- B19 MoRh: PBEsol volume 14.3 Å³ per atom